First-principles data

CaMgTe4 (P21/c); SevenNet-0 (machine-learned potential); aggregate shear-wave velocity V_S: 1.115 km s⁻¹; elastic-constant Debye temperature T_D: 117.7 K
GaInCdSe4 (I-4, #82); GGA-PBEsol; aggregate shear-wave velocity V_S: 1.837 km s⁻¹; elastic-constant Debye temperature T_D: 204.2 K
ordered Sn0.875Ge0.125 (P-43m, #215); GFN1-xTB (tight binding); aggregate shear-wave velocity V_S: 1.720 km s⁻¹; elastic-constant Debye temperature T_D: 180.6 K
MoCrCa2O8 (I-4m2, #119); MACE-MPA-0 (machine-learned potential); aggregate shear-wave velocity V_S: 2.719 km s⁻¹; elastic-constant Debye temperature T_D: 369.2 K
SnC3Si12 (P3m1); PET-OMat-S (machine-learned potential); aggregate shear-wave velocity V_S: 4.341 km s⁻¹; elastic-constant Debye temperature T_D: 556.6 K
NbTa3Bi2Ge4Sb2 (I4mm, #107); PET-OMat-S (machine-learned potential); aggregate shear-wave velocity V_S: 2.526 km s⁻¹; elastic-constant Debye temperature T_D: 307.3 K
SnHg4GeSe8 (C2, #5); PET-OMAD-S (machine-learned potential); aggregate shear-wave velocity V_S: 1.527 km s⁻¹; elastic-constant Debye temperature T_D: 168.9 K
SnMg4SiO8 (F-43m, #216); GGA-PBEsol; aggregate shear-wave velocity V_S: 4.382 km s⁻¹; elastic-constant Debye temperature T_D: 665.8 K
Sn2SiGeS4Se4 (C2, #5); MACE-MPA-0 (machine-learned potential); aggregate shear-wave velocity V_S: 1.661 km s⁻¹; elastic-constant Debye temperature T_D: 179.2 K
W2TiHfO8 (P1, #1); MACE-MPA-0 (machine-learned potential); aggregate shear-wave velocity V_S: 2.609 km s⁻¹; elastic-constant Debye temperature T_D: 388.9 K
CoIn2Na3O6 (C2/m, #12); PET-OMat-S (machine-learned potential); aggregate shear-wave velocity V_S: 3.368 km s⁻¹; elastic-constant Debye temperature T_D: 486.6 K
Nb3TaLi4O12 (R3, #146); SevenNet-l3i5+D3(BJ) (machine-learned potential); aggregate shear-wave velocity V_S: 3.106 km s⁻¹; elastic-constant Debye temperature T_D: 468.5 K
GaAlCdTe4 (I-4, #82); DFT-LDA; aggregate shear-wave velocity V_S: 1.871 km s⁻¹; elastic-constant Debye temperature T_D: 197.4 K
Li5Zn (P-62m); GGA-PBE; aggregate shear-wave velocity V_S: 2.339 km s⁻¹; elastic-constant Debye temperature T_D: 300.6 K
Mo2W3Ta (Amm2, #38); SevenNet-0 (machine-learned potential); aggregate shear-wave velocity V_S: 1.455 km s⁻¹; elastic-constant Debye temperature T_D: 194.0 K
Si3SnC2 (P321); DFT-LDA; aggregate shear-wave velocity V_S: 4.798 km s⁻¹; elastic-constant Debye temperature T_D: 653.4 K